compound, symmetry, functional, result
CaGa2Br4, "C2/m, #12", r2SCAN+rVV10 shifted to the HSE06 gap, direct optical absorption onset E_onset at 1 μm⁻¹ 2.88 eV; theoretical offset of the absorption onset above the band gap 0.01 eV; direct optical absorption onset E_onset at 10 μm⁻¹ 3.16 eV; direct absorption coefficient at 589 nm 0.00 per μm; photovoltaic efficiency limit of a 0.5 μm film from direct optical transitions 6.0 %
HfAu4In, C2/m, DFT (r2SCAN), average Bader volume per Hf atom 12.8 Å³; average Bader volume per Au atom 20.9 Å³; average Bader volume per In atom 16.2 Å³
Ni2PdF6, "P-31m, #162", r2SCAN+U, T_Curie 152 K; magnetic ordering temperature in the mean-field approximation 196 K; TCW -182 K; magnon energy bandwidth 79 meV; spin wave stiffness D 345 meV Å²; Aex 2.6 pJ/m
MnNi2Ir6, P-1, DFT (r2SCAN), average Bader volume per Mn atom 9.2 Å³; average Bader volume per Ni atom 9.9 Å³; average Bader volume per Ir atom 15.2 Å³